Computed values

At the r²SCAN level, Zn impurity at the Σ5 (310)[001] symmetric tilt grain boundary in face-centered cubic Cu (one impurity atom per 0.81 nm²) (remark: not checked against measurements) shows a FS segregation energy with the solute in its most stable site on either fracture surface, substitutional site in bulk Cu as zero (negative = bound) of -0.34 eV.